Simulation summary

According to r2SCAN+rVV10, TlCaSbI6 (space group P312) has a size of the I NMR quadrupolar coupling C_Q of 618 MHz and a highest zero-field quadrupole resonance frequency of the I nuclei of 176 MHz.
According to r2SCAN meta-GGA, AuAgScCa (space group No. 99) has a size of the Sc NMR quadrupolar coupling C_Q of 5.53 MHz, a highest zero-field quadrupole resonance frequency of the Sc nuclei of 1.18 MHz, a zz component of the Ag electric-field-gradient tensor in its principal axis system of -1.25 ×10²¹ V/m² and an asymmetry parameter of the electric field gradient at Ag of 0.00.
According to r2SCAN+U, MoSc3Na4O8 (space group No. 166) has a size of the Mo NMR quadrupolar coupling C_Q of 0.983 MHz and a highest zero-field quadrupole resonance frequency of the Mo nuclei of 0.295 MHz.
According to r2SCAN meta-GGA, CrMnB3 (space group Cmcm) has a size of the Mn NMR quadrupolar coupling C_Q of 7.08 MHz and a highest zero-field quadrupole resonance frequency of the Mn nuclei of 2.01 MHz.
At the r2SCAN meta-GGA level, CuSrTeF (space group No. 129) shows a size of the Cu NMR quadrupolar coupling C_Q of 2.34 MHz, a highest zero-field quadrupole resonance frequency of the Cu nuclei of 1.17 MHz, a zz component of the Te electric-field-gradient tensor in its principal axis system of 1.69 ×10²¹ V/m², an asymmetry parameter of the electric field gradient at Te of 0.00, a zz component of the F electric-field-gradient tensor in its principal axis system of -0.153 ×10²¹ V/m² and an asymmetry parameter of the electric field gradient at F of 0.00.
At the r2SCAN meta-GGA level, Mg4Pd2InGa (space group P-6m2) shows a size of the Ga NMR quadrupolar coupling C_Q of 53.3 MHz and a highest zero-field quadrupole resonance frequency of the Ga nuclei of 26.7 MHz.
At the r2SCAN+rVV10 level, SrBaOTe (space group No. 63) shows a size of the Sr NMR quadrupolar coupling C_Q of 138 MHz, a highest zero-field quadrupole resonance frequency of the Sr nuclei of 23.0 MHz, a zz component of the O electric-field-gradient tensor in its principal axis system of -0.74 ×10²¹ V/m², an asymmetry parameter of the electric field gradient at O of 0.53, a size of the O NMR quadrupolar coupling C_Q of 0.457 MHz and a highest zero-field quadrupole resonance frequency of the O nuclei of 0.131 MHz.
According to r2SCAN+rVV10, EuRbS2 (space group No. 166) has a size of the S NMR quadrupolar coupling C_Q of 2.57 MHz and a highest zero-field quadrupole resonance frequency of the S nuclei of 1.29 MHz.
According to r2SCAN meta-GGA, K2IrCl5·H2O (space group No. 62) has a size of the O NMR quadrupolar coupling C_Q of 8.91 MHz, a highest zero-field quadrupole resonance frequency of the O nuclei of 2.59 MHz, a zz component of the H electric-field-gradient tensor in its principal axis system of 3.39 ×10²¹ V/m², an asymmetry parameter of the electric field gradient at H of 0.14, a size of the H NMR quadrupolar coupling C_Q of 0.234 MHz and a highest zero-field quadrupole resonance frequency of the H nuclei of 0.183 MHz.
According to r2SCAN meta-GGA, KGaTi2O6 (space group C2/c) has a size of the Ga NMR quadrupolar coupling C_Q of 9.52 MHz, a highest zero-field quadrupole resonance frequency of the Ga nuclei of 5.49 MHz, a zz component of the Ti electric-field-gradient tensor in its principal axis system of -1.74 ×10²¹ V/m², an asymmetry parameter of the electric field gradient at Ti of 0.95, a size of the Ti NMR quadrupolar coupling C_Q of 10.4 MHz and a highest zero-field quadrupole resonance frequency of the Ti nuclei of 2.02 MHz.
At the r2SCAN meta-GGA level, Co2Pd (space group I4/mmm) shows a size of the Pd NMR quadrupolar coupling C_Q of 37.3 MHz and a highest zero-field quadrupole resonance frequency of the Pd nuclei of 11.2 MHz.
At the r2SCAN meta-GGA level, CoCuS4 (space group No. 10) shows a size of the Co NMR quadrupolar coupling C_Q of 11.0 MHz and a highest zero-field quadrupole resonance frequency of the Co nuclei of 2.28 MHz.
According to r2SCAN meta-GGA, In2MgF4 (space group No. 139) has a size of the In NMR quadrupolar coupling C_Q of 38.8 MHz and a highest zero-field quadrupole resonance frequency of the In nuclei of 6.46 MHz.
At the r2SCAN meta-GGA level, LiNaNH (space group No. 62) shows a size of the Li NMR quadrupolar coupling C_Q of 0.409 MHz, a highest zero-field quadrupole resonance frequency of the Li nuclei of 0.213 MHz, a zz component of the N electric-field-gradient tensor in its principal axis system of 5.67 ×10²¹ V/m², an asymmetry parameter of the electric field gradient at N of 0.38, a size of the N NMR quadrupolar coupling C_Q of 2.80 MHz and a highest zero-field quadrupole resonance frequency of the N nuclei of 2.37 MHz.
According to r2SCAN meta-GGA, LaPd3Pt2 (space group P6/mmm) has a size of the Pd NMR quadrupolar coupling C_Q of 82.7 MHz and a highest zero-field quadrupole resonance frequency of the Pd nuclei of 23.0 MHz.
At the r2SCAN+rVV10 level, H2S (space group I41/acd) shows a size of the S NMR quadrupolar coupling C_Q of 38.8 MHz and a highest zero-field quadrupole resonance frequency of the S nuclei of 20.6 MHz.